Au7Al [I4/mmm] | EAM (force field) | volume: 17.0 Å^3/atom
ordered Cs0.5K2.5P [P3m1] | r2SCAN | elastic modulus C33: 29.16 GPa | elastic modulus C44: 4.94 GPa | Hill-averaged Poisson ratio: 0.322 | polycrystalline longitudinal sound velocity: 3.252 km/s | v_t (polycrystal): 1.666 km/s | θ_D from the mean sound velocity: 166.8 K